DFT results

Q: What does PET-OMat-S (machine-learned potential) give for NbN in P63mc?
A: The formation energy is -0.7 eV per atom.
In the lab, NbN (hexagonal) shows a formation enthalpy of -55.9 kcal/mol (298 K).

Task: estimate the MACE-MPA-0 (machine-learned potential) result for KO2Sb in No. 166.
Answer: formation energy -1.3 eV per atom

Task: estimate the DFT-PBEsol result for the cesium chromium fluoride CsCrF3 in No. 12.
Answer: formation energy -2.4 eV per atom

Task: estimate the DFT-PBEsol result for the platinum titanium silicide PtTiSi in No. 216.
Answer: formation energy -0.6 eV per atom

Q: What does DFT-PBEsol give for AlCTi2 MAX phase?
A: The formation energy is -0.8 eV per atom.

Q: What does DFT-PBE give for the palladium antimonide PdSb in No. 194 (initial structure: wurtzite)?
A: The formation energy is -0.2 eV per atom.

Task: estimate the PET-OMAD-S (machine-learned potential) result for LiMg2Pt intermetallic in No. 225.
Answer: formation energy -0.6 eV per atom

Q: What does DFT-PBEsol give for ordered PbS0.375Se0.625 in No. 47?
A: The formation energy is -0.5 eV per atom.